{"compound": "melilite-type Sm₂Be₂GeO₇", "method": "r²SCAN", "O 2p orbital occupancy per atom": 5.0, "DOS-weighted average of E − E_VBM over occupied O 2p states [eV]": -2.03}
{"compound": "Cl5 Cs2 F1 Pb2", "space_group": "No. 38", "method": "r2SCAN+rVV10", "hull distance [meV per atom]": 35, "cohesive energy per atom [eV atom⁻¹]": 3.50, "volumetric mass density [g/cc]": 4.57, "E_form (SOC) [eV atom⁻¹]": -1.917}
{"compound": "Ca3 Ge1 Se4", "space_group": "No. 25", "method": "r²SCAN", "bandgap (r2SCAN, SOC not included) [eV]": 1.27}
{"compound": "Ca7 N2 Sn3", "space_group": "No. 65", "method": "r²SCAN", "real dielectric function ε1(633 nm)": 11, "ε2 at 633 nm": 10}
{"compound": "Ba2SrCaPt", "space_group": "P4/mmm", "method": "r²SCAN", "spectral reflectance R(λ) at 450 nm [%]": 23, "spectral reflectance R(λ) at 550 nm [%]": 59, "spectral reflectance R(λ) at 633 nm [%]": 68, "spectral reflectance R(λ) at 650 nm [%]": 67}
{"compound": "2H-LiNbS2", "space_group": "P63/mmc", "method": "r²SCAN", "zz component of the Li electric-field-gradient tensor in its principal axis system [×10²¹ V/m²]": -0.049, "EFG asymmetry parameter η at the Li site": 0.00, "modulus of the lithium nuclear quadrupole coupling e²Qq/h [MHz]": 0.047, "highest Li NQR frequency [MHz]": 0.024, "zz component of the Nb electric-field-gradient tensor in its principal axis system [×10²¹ V/m²]": -3.13, "EFG asymmetry parameter η at the Nb site": 0.00}
{"compound": "Al2 B1 Ca2 Fe1 O16 Si4", "space_group": "No. 2", "method": "r2SCAN+U", "elastic stiffness constant C24 [GPa]": 12.5, "elastic stiffness constant C25 [GPa]": -5.0, "elastic stiffness constant C26 [GPa]": 5.4, "elastic stiffness constant C34 [GPa]": 6.2, "elastic stiffness constant C35 [GPa]": 18.2, "elastic stiffness constant C36 [GPa]": 4.7}
{"compound": "Ni1 Pt2 Sc3", "space_group": "No. 123", "method": "r²SCAN", "average QTAIM atomic volume of Sc [Å3]": 10.3, "average QTAIM atomic volume of Ni [Å3]": 20.7, "average QTAIM atomic volume of Pt [Å3]": 25.2}
{"compound": "Al1 Re1 Si1", "space_group": "No. 129", "method": "r²SCAN", "heat of formation [eV atom⁻¹]": -0.52}
{"compound": "Mg1 Pa2 Rb2 Te6", "space_group": "No. 12", "method": "r2SCAN+rVV10", "modulus of the Pa atomic spin moment with SO coupling [μ_B]": 0.97}
{"compound": "Mg2GaSn3", "space_group": "P4/mmm", "method": "r²SCAN", "orbital-resolved DOS at EF for Ga 4s (eV⁻¹ per Ga atom)": 0.14, "orbital-resolved DOS at EF for Ga 4p (eV⁻¹ per Ga atom)": 0.28, "orbital-resolved DOS at EF for Sn 5s (eV⁻¹ per Sn atom)": 0.074, "orbital-resolved DOS at EF for Sn 5p (eV⁻¹ per Sn atom)": 0.50}
{"compound": "As1 P3 Sc8 Se4", "space_group": "No. 166", "method": "r²SCAN", "remark": "metallic, and in good metals electrons carry most of the heat", "B/G ratio": 1.46, "longitudinal acoustic velocity [km s⁻¹]": 6.31, "transverse sound velocity [km s⁻¹]": 3.78, "vm [km s⁻¹]": 4.18, "Debye temperature (ΘD) [K]": 460, "minimum lattice thermal conductivity [W m⁻¹ K⁻¹]": 1.1}